Within DFT-PBE, neutral Ge_Si (site 2 of 10) in Ge₂Si₅ (Cm) (42-atom cell, Si-rich growth conditions) (remark: doubtful: it includes the strain energy of another functional's geometry) is found to have a formation energy of 0.02 eV.